| crystal | case | method | remark | electrostatic potential step Δφ at 2 V/nm [mV] |
|---|---|---|---|---|
| a 3-layer stack of WS2 in AbA CaC AbA stacking | sites lettered from the bottom, anions in capitals, in an applied vertical field D/ε0, positive upward, atoms held fixed, steps are vacuum above minus below, without the applied field's own drop | LDA | not checked against measurements | 3106.2 |